Relaxed structures from a DFT study of Pt on Ga's site in GaAs (F-43m)

They can include metastable forms, forms that only their symmetry keeps from distorting, and reference structures, such as a clean host or a free molecule. Many lattices were held, and may come from another functional. Learned potentials proposed many of the starting structures, and made any amorphous part.

A supercell with the defect (108 As, 107 Ga and 1 Pt atoms, charge +1), relaxed in HSE06:
216
Lattice="0 0 -17.0037 17.0042 0 0 0 -17.0043 0" pbc="T T T"
Ga 2.838 -8.506 -16.999
Ga 0.012 -5.681 -16.991
Ga 5.675 -5.673 -16.991
Ga 2.863 -2.871 -16.951
Ga 8.507 -2.835 -16.999
Ga 5.675 -0.011 -16.992
As 1.387 -15.726 -15.611
As 7.089 -15.591 -15.586
As 12.77 -15.583 -15.608
As 4.218 -12.788 -15.589
As 9.924 -12.757 -15.59
As 15.58 -12.756 -15.606
As 1.416 -9.921 -15.588
As 7.08 -9.935 -15.589
As 12.752 -9.921 -15.59
As 4.263 -7.1 -15.582
As 9.932 -7.079 -15.588
As 15.59 -7.091 -15.583
As 1.442 -4.292 -15.561
As 7.097 -4.259 -15.582
As 12.788 -4.222 -15.586
As 4.28 -1.44 -15.565
As 9.924 -1.415 -15.588
As 15.746 -1.421 -15.59
Ga 14.218 -16.98 -14.21
Ga 5.664 -14.183 -14.174
Ga 11.345 -14.173 -14.174
Ga 16.97 -14.205 -14.207
Ga 2.828 -11.344 -14.176
Ga 8.503 -11.345 -14.172
Ga 14.168 -11.337 -14.171
Ga 0.004 -8.506 -14.166
Ga 5.676 -8.516 -14.166
Ga 11.34 -8.503 -14.171
Ga 8.514 -5.673 -14.166
Ga 14.181 -5.669 -14.17
Ga 11.345 -2.828 -14.175
Ga 8.507 -0.004 -14.168
Ga 2.858 -5.7 -14.146
Ga 0.053 -2.88 -14.128
Ga 5.693 -2.854 -14.149
Ga 2.851 -0.051 -14.15
As 4.25 -15.595 -12.754
As 9.926 -15.589 -12.759
As 1.415 -12.787 -12.784
As 7.08 -12.76 -12.759
As 12.756 -12.756 -12.756
As 4.25 -9.932 -12.754
As 9.918 -9.921 -12.758
As 15.588 -9.924 -12.756
As 7.091 -7.091 -12.752
As 12.756 -7.082 -12.756
As 9.931 -4.249 -12.754
As 12.791 -1.416 -12.785
As 15.595 -15.595 -12.742
As 1.422 -7.1 -12.741
As 4.263 -4.263 -12.74
As 15.591 -4.265 -12.739
As 1.439 -1.442 -12.719
As 7.097 -1.421 -12.744
Ga 11.356 -16.998 -11.352
Ga 16.997 -11.355 -11.351
Ga 2.83 -14.183 -11.339
Ga 8.501 -14.174 -11.341
Ga 14.166 -14.167 -11.332
Ga 5.668 -11.344 -11.336
Ga 11.334 -11.336 -11.341
Ga 2.838 -8.516 -11.328
Ga 8.505 -8.506 -11.335
Ga 14.172 -8.501 -11.338
Ga 0.013 -5.677 -11.326
Ga 5.678 -5.678 -11.325
Ga 11.341 -5.667 -11.335
Ga 2.856 -2.855 -11.308
Ga 8.514 -2.837 -11.329
Ga 14.181 -2.832 -11.336
Ga 0.012 -0.012 -11.327
Ga 5.67 -0.012 -11.335
As 1.419 -15.591 -9.914
As 7.08 -15.589 -9.925
As 12.755 -15.589 -9.919
As 4.246 -12.759 -9.924
As 9.913 -12.752 -9.927
As 15.588 -12.756 -9.919
As 1.415 -9.934 -9.924
As 7.082 -9.921 -9.921
As 12.75 -9.915 -9.926
As 4.252 -7.091 -9.913
As 9.92 -7.083 -9.921
As 15.587 -7.083 -9.919
As 1.422 -4.26 -9.905
As 7.091 -4.251 -9.912
As 12.757 -4.245 -9.921
As 4.261 -1.421 -9.905
As 9.933 -1.414 -9.925
As 15.591 -1.419 -9.914
Ga 8.497 -17.002 -8.507
Ga 0.001 -14.172 -8.499
Ga 5.664 -14.174 -8.504
Ga 11.329 -14.168 -8.51
Ga 2.832 -11.344 -8.501
Ga 8.499 -11.336 -8.505
Ga 14.166 -11.33 -8.51
Ga 5.669 -8.505 -8.498
Ga 11.335 -8.499 -8.504
Ga 17.002 -8.497 -8.507
Ga 2.838 -5.673 -8.489
Ga 8.505 -5.668 -8.498
Ga 14.173 -5.663 -8.501
Ga 0.005 -2.836 -8.497
Ga 5.675 -2.836 -8.489
Ga 11.342 -2.83 -8.499
Ga 2.837 -0.004 -8.497
Ga 14.172 0 -8.499
As 4.246 -15.589 -7.079
As 9.908 -15.583 -7.096
As 15.584 -15.584 -7.084
As 1.414 -12.755 -7.082
As 7.077 -12.752 -7.09
As 12.743 -12.744 -7.1
As 4.246 -9.92 -7.085
As 9.914 -9.914 -7.09
As 15.581 -9.905 -7.1
As 1.415 -7.079 -7.072
As 7.083 -7.082 -7.083
As 12.75 -7.076 -7.089
As 4.25 -4.248 -7.072
As 9.919 -4.245 -7.083
As 15.589 -4.245 -7.078
As 1.416 -1.415 -7.081
As 7.08 -1.414 -7.069
As 12.755 -1.412 -7.08
Ga 11.322 -16.999 -5.682
Ga 17.002 -17.001 -5.67
Ga 2.832 -14.171 -5.663
Ga 8.493 -14.168 -5.674
Ga 14.158 -14.157 -5.685
Ga 5.664 -11.335 -5.67
Ga 11.33 -11.33 -5.674
Ga 17.001 -11.313 -5.691
Ga 2.833 -8.502 -5.663
Ga 8.499 -8.499 -5.668
Ga 14.166 -8.493 -5.675
Ga 5.669 -5.667 -5.661
Ga 11.335 -5.662 -5.668
Ga 2.828 -2.827 -5.659
Ga 8.505 -2.83 -5.66
Ga 14.171 -2.829 -5.661
Ga 5.651 -16.998 -5.647
Ga 16.997 -5.653 -5.649
As 12.724 -15.565 -4.28
As 9.905 -12.744 -4.261
As 15.563 -12.709 -4.293
As 1.414 -9.92 -4.252
As 7.078 -9.915 -4.253
As 12.742 -9.902 -4.261
As 9.914 -7.076 -4.253
As 1.396 -15.58 -4.24
As 7.084 -15.588 -4.247
As 4.248 -12.756 -4.248
As 4.248 -7.081 -4.247
As 15.588 -7.085 -4.249
As 1.417 -4.222 -4.217
As 7.081 -4.244 -4.245
As 12.757 -4.247 -4.247
As 4.217 -1.414 -4.213
As 9.925 -1.412 -4.247
As 15.584 -1.396 -4.239
Ga 14.139 -16.97 -2.867
Ga 16.977 -14.111 -2.888
Ga 2.79 -16.976 -2.787
Ga 5.67 -14.168 -2.837
Ga 11.32 -14.158 -2.845
Ga 2.834 -11.337 -2.836
Ga 8.493 -11.331 -2.837
Ga 14.157 -11.316 -2.847
Ga 0.001 -8.504 -2.833
Ga 5.666 -8.5 -2.831
Ga 11.328 -8.493 -2.837
Ga 2.832 -5.668 -2.822
Ga 8.502 -5.662 -2.83
Ga 14.165 -5.674 -2.838
Ga 5.665 -2.83 -2.821
Ga 11.346 -2.828 -2.83
Ga 16.973 -2.803 -2.794
Ga 8.505 0 -2.831
As 15.543 -15.504 -1.477
As 4.258 -15.594 -1.409
As 9.921 -15.584 -1.419
As 1.398 -12.756 -1.425
As 7.084 -12.757 -1.416
As 12.717 -12.715 -1.44
As 4.248 -9.923 -1.416
As 9.905 -9.906 -1.422
As 15.583 -9.918 -1.421
As 1.42 -7.091 -1.413
As 7.083 -7.08 -1.416
As 12.755 -7.085 -1.415
As 4.258 -4.259 -1.411
As 15.595 -4.266 -1.409
As 9.927 -4.244 -1.415
As 7.089 -1.418 -1.412
As 12.771 -1.395 -1.418
As 1.399 -1.412 -1.266
Pt 16.903 -16.928 -0.089
Ga 11.336 -17.001 -0.002
Ga 2.792 -14.208 -0.033
Ga 8.505 -14.173 0.001
Ga 14.128 -14.12 -0.031
Ga 5.652 -11.356 -0.007
Ga 11.316 -11.317 -0.003
Ga 17.002 -11.329 -0.003
Ga 8.496 -8.497 -0.002
Ga 14.171 -8.504 0.001
Ga 11.354 -5.652 -0.006
Ga 14.214 -2.802 -0.026
